{"formula": "LaIrGe", "sg": "I4_1md, tetragonal", "xc": "DFT-PBEsol", "mean atomic volume [A^3/atom]": 22.1}
{"formula": "SrCu2SiSe4", "sg": "I-42m, tetragonal", "xc": "BEEF-vdW", "theoretical VBM–CBM gap [eV]": 0.52}
{"formula": "ZrMo", "sg": "P4/nmm, tetragonal", "xc": "DFT-PBEsol", "remark": "doubtful", "average Fermi velocity [10⁵ m/s]": 3.855}
{"formula": "Sc2Pd2PBiO2", "sg": "P4mm", "xc": "r2SCAN+D3(BJ)-ATM", "electronic DOS in a window of about ±0.2 eV centered on the Fermi energy [states/eV per atom]": 0.559}